With r2SCAN, we obtain for SrPd4In (F-43m) a formation energy of -0.53 eV per atom. With HSE06, we obtain for CaMg2V2O8 (R3m) a formation energy of -2.64 eV per atom. With LDA, we obtain for Ta2NbSe6H3 (Cm) a formation energy of -0.84 eV per atom. With optB88-vdW, we obtain for Zr3SSe3Te2 (Cm) (remark: doubtful: it includes the strain energy of another functional's geometry) a formation energy of -1.37 eV per atom. With PET-OMat-S (machine-learned potential), we obtain for Pt2Sn3 (R-3c) a formation energy of -0.45 eV per atom. With r2SCAN-L, we obtain for MnHfSb2 (P-3m1) (remark: doubtful: it includes the strain energy of another functional's geometry) a formation energy of -0.37 eV per atom. With r2SCAN+D3(BJ), we obtain for Pt2AuAg3 (P-3m1) a formation energy of -0.07 eV per atom. Calculations on PdNi5Te6Se2 (R3m) with mBEEF (remark: doubtful: it includes the strain energy of another functional's geometry) yield a formation energy of -0.29 eV per atom. With PET-OMAD-S (machine-learned potential), we obtain for TiIrAu (C2/m) a formation energy of -0.54 eV per atom. With optB88-vdW, we obtain for Si3CSn2 (Cm) (remark: doubtful: it includes the strain energy of another functional's geometry) a formation energy of 0.30 eV per atom. Calculations on MnSnSe4 (C2/m) with LDA yield a formation energy of -0.34 eV per atom. Calculations on HfCu2Al (P6_3/mmc) with BEEF-vdW (remark: doubtful: it includes the strain energy of another functional's geometry) yield a formation energy of -0.28 eV per atom. Calculations on Rb2ScAgF6 (R-3) with BEEF-vdW yield a formation energy of -3.10 eV per atom. With HSE06, we obtain for Na6H2Cl3F (Cm) a formation energy of -1.46 eV per atom. Calculations on SrTeO4 (C2/c) with PBEsol yield a formation energy of -1.84 eV per atom. Calculations on Rb5Cl4I (I4/mmm) with SG4 (remark: doubtful: it includes the strain energy of another functional's geometry) yield a formation energy of -1.79 eV per atom. With rev-vdW-DF2, we obtain for Sr2RuRhSi2 (P-4m2) a formation energy of -0.61 eV per atom. Calculations on Mn2HfWO8 (Cmmm) with r2SCAN (remark: not the ground state) yield a formation energy of -2.54 eV per atom. Calculations on V2Al3 (P4_132) with r2SCAN+D3(BJ)-ATM yield a formation energy of -0.17 eV per atom. With LDA, we obtain for Bi2InS4I (C2/m) (remark: doubtful: it includes the strain energy of another functional's geometry) a formation energy of -0.64 eV per atom. With r2SCAN, we obtain for ZnCd4SeSTe3 (Cm) a formation energy of -0.62 eV per atom. With MACE-MPA-0 (machine-learned potential), we obtain for Mn2Ni4Zn3 (C2/m) a formation energy of -0.18 eV per atom. With PET-MAD-S 1.6 (machine-learned potential), we obtain for HfTi2S3Se3 (Cm) (remark: doubtful: it includes the strain energy of another functional's geometry) a formation energy of -1.50 eV per atom. Calculations on La3RhSe2 (I4/mmm) with optB88-vdW (remark: doubtful: it includes the strain energy of another functional's geometry) yield a formation energy of -1.56 eV per atom.